DFT results

Ag3CuIn3 (space group P63/mmc, no. 194), (10-11) slab, 7.6 Å thin film by r2SCAN → density of states within about 0.2 eV of the Fermi energy 0.426 states/eV per atom
MgZrCo (space group Cmcm, no. 63), (110) slab, 12.4 Å thin film by BEEF-vdW → density of states within about 0.2 eV of the Fermi energy 0.818 states/eV per atom